When orthorhombic YCoSb in Pnma is calculated with r²SCAN, the calculated band gap with SOC is 0.00 eV.